* hexagonal La2O3 [P-3m1], Hf on La's site next to Si on La's site, charge +2, at a 4-fold site of O, C1 but nearly Cs symmetry: r2SCAN mean Si–O distance (defect Si to 4 O neighbours) 1.659 Å, net integrated spin magnetization 0 Bohr magnetons